short-circuited Ir(111)/Hf0.5Zr0.5O2(111)/Ir(111) capacitor with the film in the ferroelectric Pca2_1 phase, 6 cation planes thick, ordered alloy, fcc Ir strained to fit the film, abrupt single-domain model, polarization counted from cubic fluorite, with 1/2 O removed and 1/2 F added for each outermost cation at its top interface | r²SCAN+rVV10 (remark: not checked against measurements; such voltages were far off in lab checks, mostly with the wrong sign) | V_bi at D = 0 (top electron barrier minus bottom): -0.21 V
Pt(111)/wz-AlN(0001)/Pt(111) heterostructure under short-circuit conditions, 8 cation planes thick, fcc Pt strained to fit the film, single domain, with 1/3 F added for each outermost cation at its top interface | TASK on r²SCAN+rVV10 geometries (remark: not checked against measurements; an electrode reconstructed; an interface reacted; such voltages were far off in lab checks, mostly with the wrong sign) | V_bi at D = 0 (top electron barrier minus bottom): -0.58 V
short-circuited Mo(110)/Hf0.5Zr0.5O2(001)/Mo(110) capacitor with a polar Pca2_1 film, 8 cation planes thick, ordered alloy, bcc Mo strained to fit the film, single domain, polarization counted from cubic fluorite, with Ge in place of all the outermost cations at its top interface | LDA on r²SCAN+rVV10 geometries (remark: not checked against measurements; an interface reacted; such voltages were far off in lab checks, mostly with the wrong sign) | V_bi at D = 0 (top electron barrier minus bottom): 0.50 V
short-circuited W(110)/Hf0.5Zr0.5O2(001)/W(110) capacitor with a polar Pca2_1 film, 8 cation planes thick, ordered alloy, bcc W strained to fit the film, abrupt single-domain model, polarization counted from cubic fluorite, with 1 O added for each outermost cation at its top interface | LDA on r²SCAN+rVV10 geometries (remark: not checked against measurements; such voltages were far off in lab checks, mostly with the wrong sign) | V_bi at D = 0 (top electron barrier minus bottom): -0.02 V
a shorted capacitor of tetragonal (P4mm) PbTiO3 (001) between RuO2-ended SrRuO3(001) electrodes, 17 cation planes thick, ending in PbO, cubic perovskite SrRuO3 strained to fit the film, abrupt single-domain model, with Ca in place of all the outermost cations at its top interface | TASK on r²SCAN+rVV10 geometries (remark: not checked against measurements; sensitive to spin; a band edge is near the Fermi level in r2SCAN+rVV10, so carriers may spill into the film; such voltages were far off in lab checks, mostly with the wrong sign) | V_bi at D = 0 (top electron barrier minus bottom): 0.06 V
short-circuited Ru(0001)/HfO2(111)/Ru(0001) capacitor with a polar Pca2_1 film, 6 cation planes thick, hcp Ru strained to fit the film, abrupt single-domain model, polarization counted from cubic fluorite, with 1/2 O added for each outermost cation at its top interface | TASK on r²SCAN+rVV10 geometries (remark: not checked against measurements; such voltages were far off in lab checks, mostly with the wrong sign) | V_bi at D = 0 (top electron barrier minus bottom): 0.50 V
Pt(111)/wz-Al0.67Sc0.33N(0001)/Pt(111) heterostructure under short-circuit conditions, 8 cation planes thick, ordered alloy with zigzag chains of the rarer cation, fcc Pt strained to fit the film, abrupt single-domain model, with Nb in place of the metal of the electrode's first plane at its top interface | TASK on r²SCAN+rVV10 geometries (remark: not checked against measurements; an electrode reconstructed; such voltages were far off in lab checks, mostly with the wrong sign) | V_bi at D = 0 (top electron barrier minus bottom): -0.91 V